DFT results

With r2SCAN, we obtain for La₄PdPSe₂ in P2/m, #10 a Debye temperature (elastic) of 231.4 K.